Computed values

## monoclinic Ge3Si5 in Pm, No. 6, neutral Si vacancy (site 4 of 5), 32-atom cell, Ge-rich
PBE results
remark: doubtful
formation enthalpy: 3.17 eV

## phenacite-type Ge3N4, (0001) surface plane, 6.2 Å film
revPBE+D3(BJ) results
VBM depth below vacuum: 5.94 eV

## orthorhombic NbO8TaTi2 in Immm, No. 71
MS2 results
remark: doubtful: it includes the strain energy of another functional's geometry
enthalpy of mixing ΔH_mix from the Cmmm end members TiTaO4 and TiNbO4: -4.774 meV atom⁻¹

## orthorhombic AuTh in Cmcm, No. 63, neutral antisite Au on the Th sublattice, 24-atom cell
LDA results
density of states N(E) averaged over approximately E_F ± 0.4 eV: 1.009 states/eV per atom

## trigonal Ga2PSb in P3m1, No. 156, (11-20) surface plane, 6.2 Å film
PBEsol results
calculated energy gap: 0.38 eV

## monoclinic HfO4Ti in P2/c, No. 13
PBE results
mean separation ⟨d⟩ between titanium and its 6 closest neighbors: 1.986 Å

## trigonal C4MoSi3 in P3m1, No. 156
PBEsol results
remark: doubtful: the average over energy may be far from the value at the Fermi level itself, and can even change the other way
density of states N(E) averaged over approximately E_F ± 0.4 eV: 0.311 states/eV per atom

## orthorhombic Cd3Se2Te2Zn in Cmm2, No. 35
PBEsol+D3 results
enthalpy of mixing ΔH_mix from the P-43m end members Cd3ZnSe4 and Cd3ZnTe4: 15.16 meV atom⁻¹

## monoclinic Bi2Sb2Se3Te3 in Cm, No. 8, free-standing 2D crystal, 1 layer
HSE06@PBE results
calculated min. direct gap: 1.454 eV

## hcp Ru, (0001) surface plane, 6.4 Å film
PET-MAD-S 1.6 (machine-learned potential) results
γ_surf: 2.83 J/m^2

## B2 AlRu, neutral Ru vacancy, 32-atom cell
r²SCAN+SOC results
density of states N(E) averaged over approximately E_F ± 0.4 eV: 0.660 states/eV per atom

## Pt2Mo-type Ni2V, (110) surface plane, 10.2 Å film
PBEsol results
average nearest-neighbor distance: 2.429 Å
distance between the top and bottom atomic planes of the slab: 8.079 Å
minimum interatomic distance: 2.411 Å